Calculated properties

- Nb3CN2 [P-6m2, no. 187], O-on-N substitution (ON) (site 2 of 3), sublattice concentration 1/16: r²SCAN+D3(BJ) average DOS within approximately ±0.4 eV of the Fermi level 0.348 states/eV per atom
- SrAuP [P-6m2, no. 187], Ag-on-Au substitution (AgAu), doped with 12.5% silver: GGA-PBEsol average DOS within approximately ±0.4 eV of the Fermi level 0.237 states/eV per atom
- HfTiTe4 [Imma, no. 74]: vdW-DF3-opt2 average DOS within approximately ±0.4 eV of the Fermi level 0.434 states/eV per atom
- VSe2 [P63/mmc, no. 194]: r²SCAN+D3(BJ) average DOS within approximately ±0.4 eV of the Fermi level 0.473 states/eV per atom, electron spin polarization in an energy window around EF 46.71 %, max. atomic spin moment ms 1.244 Bohr magnetons
- W3Mo2Si10 [I4/mmm, no. 139], As-on-Si substitution (AsSi) (site 3 of 5), doped with 10% arsenic: HSE06 hybrid DFT average DOS within approximately ±0.4 eV of the Fermi level 0.136 states/eV per atom
- Nb2Rh9Zn [P4/mmm, no. 123], neutral Zn-on-Nb antisite defect (ZnNb), simulation box of 48 atoms: r²SCAN+SOC average DOS within approximately ±0.4 eV of the Fermi level 0.835 states/eV per atom
- Sc4Pt2AuAg [R-3m, no. 166]: r²SCAN+SOC average DOS within approximately ±0.4 eV of the Fermi level 0.645 states/eV per atom
- NiNb2S6 [C2/m, no. 12]: r²SCAN+rVV10 average DOS within approximately ±0.4 eV of the Fermi level 0.156 states/eV per atom
- Ti4GaN2 [Cmcm, no. 63], O-on-N substitution (ON), doped with 12.5% oxygen: r2SCAN meta-GGA average DOS within approximately ±0.4 eV of the Fermi level 0.469 states/eV per atom
- CoTeBr [Pmmn], neutral Te-on-Co antisite, 24-atom cell: BEEF-vdW average DOS within approximately ±0.4 eV of the Fermi level 0.537 states/eV per atom, total magnetic moment per cell 0.065 Bohr magnetons, max. atomic spin moment ms 0.054 Bohr magnetons
- C40 TaSi2 [P6422], Sb substituting for Ta, 16.7% Sb: DFT-LDA average DOS within approximately ±0.4 eV of the Fermi level 0.272 states/eV per atom
- Y8PtGe3Te4 [R-3m, no. 166], neutral vacancy on the Ge sublattice (VGe), simulation box of 32 atoms: r²SCAN+SOC average DOS within approximately ±0.4 eV of the Fermi level 0.461 states/eV per atom
- TiV2Mn [Immm, no. 71], neutral vacancy on the Mn sublattice (v_Mn), simulation box of 36 atoms: HISS average DOS within approximately ±0.4 eV of the Fermi level 0.716 states/eV per atom
- YMn2Si2 [I4/mmm, no. 139], Fe-on-Mn substitution (FeMn), sublattice concentration 1/10: r2SCAN meta-GGA average DOS within approximately ±0.4 eV of the Fermi level 0.524 states/eV per atom, electron spin polarization in an energy window around EF -20.04 %, total magnetic moment per cell 21.58 Bohr magnetons, max. atomic spin moment ms 2.489 Bohr magnetons
- SnGeSi4 [P3m1], neutral Si vacancy (site 7 of 8), 36-atom cell: GGA-PBEsol average DOS within approximately ±0.4 eV of the Fermi level 0.168 states/eV per atom
- HfTiPt2Se8 [P2/m, no. 10]: r²SCAN+D3(BJ) average DOS within approximately ±0.4 eV of the Fermi level 0.195 states/eV per atom
- Pd4Cu3As [I4/mmm], Ga substituting for As, 1 in 4: HSE06 hybrid DFT average DOS within approximately ±0.4 eV of the Fermi level 0.269 states/eV per atom
- Sc6Te3SeS2 [C2/m], neutral Sc-on-Te antisite (site 2 of 2), 36-atom cell: HSE06 hybrid DFT average DOS within approximately ±0.4 eV of the Fermi level 0.439 states/eV per atom
- TaAg2 [P6/mmm, no. 191]: r2SCAN meta-GGA average DOS within approximately ±0.4 eV of the Fermi level 0.327 states/eV per atom
- Mg5Rh2Pt [Pbam, no. 55]: LAK average DOS within approximately ±0.4 eV of the Fermi level 0.369 states/eV per atom
- RhAl3 [P42/mnm, no. 136], neutral Rh-on-Al antisite defect (RhAl) (8-fold site), simulation box of 32 atoms: HSE06 hybrid DFT average DOS within approximately ±0.4 eV of the Fermi level 0.177 states/eV per atom
- MoPt3 [Pmmm, no. 47], Ni-on-Pt substitution (NiPt) (next to 4 Mo and 8 Pt), doped with 16.7% nickel: HSE03 average DOS within approximately ±0.4 eV of the Fermi level 0.623 states/eV per atom
- Nb4InGaB2 [P-6m2], Pb substituting for In, 1 in 4: HSE06 hybrid DFT average DOS within approximately ±0.4 eV of the Fermi level 0.270 states/eV per atom
- Ti2SiAs3 [P-4m2, no. 115], neutral As-on-Si antisite defect (AsSi), simulation box of 48 atoms: r²SCAN+SOC average DOS within approximately ±0.4 eV of the Fermi level 0.317 states/eV per atom
- ZrMoSi [Pnma]: HSE06 hybrid DFT average DOS within approximately ±0.4 eV of the Fermi level 0.349 states/eV per atom
- LaRhAl5 [P4/mmm, no. 123], neutral vacancy on the La sublattice (VLa), simulation box of 28 atoms: GGA-PBEsol average DOS within approximately ±0.4 eV of the Fermi level 0.365 states/eV per atom
- BaCaNi2Si2 [P4mm, no. 99]: HSE06 hybrid DFT average DOS within approximately ±0.4 eV of the Fermi level 0.541 states/eV per atom
- Ag12InSn2 [I4/m, no. 87]: DFT-LDA average DOS within approximately ±0.4 eV of the Fermi level 0.271 states/eV per atom
- PdNi6 [I4/mmm]: r2SCAN meta-GGA average DOS within approximately ±0.4 eV of the Fermi level 1.196 states/eV per atom, electron spin polarization in an energy window around EF -74.09 %, max. atomic spin moment ms 0.837 Bohr magnetons
- HfTa2WC4 [R3m, no. 160], vanadium-on-Hf substitution (site 1 of 2), doped with 25% vanadium: r2SCAN meta-GGA average DOS within approximately ±0.4 eV of the Fermi level 0.329 states/eV per atom
- Ta6MoC7 [C2/m, no. 12]: GGA-PBEsol average DOS within approximately ±0.4 eV of the Fermi level 0.333 states/eV per atom
- Ni2Se3 (0001) [R-3c, no. 167], 7.8 Å slab: DFT-LDA average DOS within approximately ±0.4 eV of the Fermi level 0.715 states/eV per atom